DFT results

Within LDA, Sn3Zn2O5 [I4/mmm, #139] (remark: without LO-TO splitting) is found to have a highest-frequency Γ mode without LO–TO splitting of 567 cm^-1.